{"compound": "gas-phase reaction GeCl3(NEtMe) → GeCl3(NHMe) + C2H4", "method": "transition-state theory on PBE0-D3(BJ)", "remark": "not checked against measurements", "log10(k∞/s⁻¹) at 200 °C": -18.5, "log10(k∞/s⁻¹) at 300 °C": -12.9, "log10(k∞/s⁻¹) at 400 °C": -9.0}
{"compound": "gas-phase reaction Si(tBu)(NMe2)3 → SiH(NMe2)3 + Me2C=CH2", "method": "transition-state theory on PBE0-D3(BJ)", "remark": "not checked against measurements", "log10(k∞/s⁻¹) at 200 °C": -26.0, "log10(k∞/s⁻¹) at 300 °C": -19.2, "log10(k∞/s⁻¹) at 400 °C": -14.5}
{"compound": "the gas-phase reaction Ta(nPr)Cl4 → TaHCl4 + propene", "method": "transition-state theory on CCSD(T)//PBE0-D3(BJ)", "remark": "not checked against measurements; the saddle lies below the separated products", "log10(k∞/s⁻¹) at 200 °C": 2.8, "log10(k∞/s⁻¹) at 300 °C": 4.7, "log10(k∞/s⁻¹) at 400 °C": 6.0}
{"compound": "gas-phase reaction CoHCl → Co + HCl", "method": "transition-state theory on r2SCAN-D4//PBE0-D3(BJ)", "remark": "not checked against measurements; the saddle lies below the separated products", "log10(k∞/s⁻¹) at 200 °C": -8.5, "log10(k∞/s⁻¹) at 300 °C": -4.4, "log10(k∞/s⁻¹) at 400 °C": -1.5}